Computed values

Within HISS, V_O with 2 N substituting for 2 adjacent O, near the amorphous HfO<sub>2</sub>/amorphous In<sub>2</sub>O<sub>3</sub> interface (1.0 Å into the amorphous HfO2 from interface 1) (remark: one site in one model; a metastable level in HSE06; involves a charge at which two N have bonded as N2 or its anion; a nearby site is lower; a lower state of another sort isn't counted; the defect moves or rebonds away from this site; includes a wider rearrangement of the stack; the same calculation in HSE06 missed its lab check) is found to have a Fermi level above the amorphous In<sub>2</sub>O<sub>3</sub> VBM at which charge states +4 and +3 have equal formation energy of 1.80 eV.